DFT results

1. (010) NiW2B2 surface (space group #71), t_film = 9.1 Å: DFT (r2SCAN) work function 5.14 eV